Calculated properties

orthorhombic NbRuMo4 in Cmmm was studied in HISS, where its density of states within about 0.2 eV of the Fermi level equals 0.561 states/eV per atom.
Within DD-r2SCANH, cubic SrCaAuSb in F-43m (+0.75% uniaxial strain along [100]) is found to have a computed smallest direct gap of 0.914 eV.
Within DFT-LDA, orthorhombic Re2FeSn3 in Cmmm is found to have a density of states within about 0.2 eV of the Fermi level of 0.770 states/eV per atom, a spin polarisation near the Fermi level of -39.57 % and a largest spin moment on one atom of 1.818 μB.
tetragonal Y3Cu in P4/mmm was studied in rMS-RPBEl, where its density of states within about 0.2 eV of the Fermi level equals 1.453 states/eV per atom and its mean Fermi velocity equals 2.309 10⁵ m/s.
rhombohedral Mg2AsSbO6 in R-3 was studied in r2SCAN+D3(BJ) (remark: without LO-TO splitting), where its top optical phonon equals 651 cm-1.
Within DFT (PBEsol), tetragonal Pb4CdS3Se2 in I4mm is found to have a volume of 25.7 Å³/atom.
Within PET-MAD-S 1.6+D3(BJ) (machine-learned potential), monoclinic scandium tantalate (ScTaO4) in P21/c is found to have a volume of 11.8 Å³/atom.
monoclinic MnGe2I6 in C2/m (on the lattice of MgGe2I6) was studied in r2SCAN+rVV10, where its largest spin moment on one atom equals 4.633 μB.